DFT results

elpasolite cesium silver bismuth chloride
functional: r2SCAN meta-GGA
non-SOC r2SCAN band gap: 2.15 eV
experiment: band gap = 2.77 eV (double perovskite)

HfTi2AlN in P4/mmm, no. 123
functional: r2SCAN meta-GGA
CIE 1976 lightness: 77
CIELAB red-green coordinate a*: -2
b*: -3
C* (CIELAB color): 3

C21H13BF2N2S in P-1, no. 2
functional: r2SCAN+rVV10 shifted to the HSE06 gap
RI (long-wavelength limit): 2.09
clamped-ion dielectric permittivity ε(∞): 4.37
double refraction at long wavelengths: 0.889
double refraction for 589 nm light: 4.147
direct optical absorption onset E_onset at 1 μm⁻¹: 2.05 eV
calculated excess of the optical onset over the energy gap: 0.04 eV

MgCm2IrO6 in P21/c, no. 14
functional: r2SCAN meta-GGA
Cm spin moment magnitude (with SOC): 6.17 μ_B
absolute local spin moment on Ir including SOC: 0.33 μ_B
total spin magnetic moment with spin-orbit coupling: 12.81 μB per formula unit

Cs3Ca2F7 in I4/mmm, no. 139
functional: r2SCAN + SOC
spin splitting of the valence band: 0.00 meV
valence-band spin-splitting coefficient α: 0.00 eV Å
energy separation of the spin-split conduction bands: 0.00 meV
coefficient α of the linear-in-k spin splitting in the conduction band: 0.00 eV Å

CaMnFeF6 in P42nm, no. 102
functional: r2SCAN+U
Curie temperature T_C: 33 K
T_MF: 52 K
T_CW: -50 K
magnon bandwidth: 6.7 meV
spin-wave stiffness constant D: 104 meV Å²
A_exch: 0.34 pJ/m

NbW2B4 in Immm, no. 71
functional: r2SCAN meta-GGA
real part ε_1 of the complex permittivity for 633 nm light: -15
ε″(633 nm): 26

C12H10Br2CdN4S4 in P21212, no. 18
functional: r2SCAN+rVV10 shifted to the HSE06 gap
RI (long-wavelength limit): 1.92
clamped-ion dielectric permittivity ε(∞): 3.70
n at 589 nm: 1.99
double refraction at long wavelengths: 0.197
double refraction for 589 nm light: 0.229
Abbe's number: 19

La4Bi2SbTe in P2/m, no. 10
functional: r2SCAN+rVV10
lanthanum 5d occupation number per atom: 2.0
lanthanum 4f occupation number per atom: 0.2
mean energy of the filled lanthanum 4f states measured from the Fermi level: -1.84 eV
bismuth 6s occupation number per atom: 1.6
mean energy of the filled bismuth 6s states measured from the Fermi level: -10.75 eV
bismuth 6p occupation number per atom: 3.7

PdGa2Br4Cl4 in C2/m, no. 12
functional: r2SCAN + SOC
spin splitting of the valence band: 0.00 meV
valence-band spin-splitting coefficient α: 0.00 eV Å
energy separation of the spin-split conduction bands: 0.00 meV
coefficient α of the linear-in-k spin splitting in the conduction band: 0.00 eV Å

CsCuCrTe2Se in P21/m
functional: r2SCAN+rVV10
Cu quadrupolar coupling constant C_Q (absolute value): 17.6 MHz
highest NQR transition frequency for Cu: 9.25 MHz
electric field gradient (EFG) V_zz at chromium nuclei: 1.07 ×10²¹ V/m²
EFG asymmetry (Cr): 0.31
Cr quadrupolar coupling constant C_Q (absolute value): 3.88 MHz
highest NQR transition frequency for Cr: 1.97 MHz

Rb3Ti2Br9 in Cmc21, no. 36
functional: r2SCAN+U+rVV10
T_CW: 6.5 K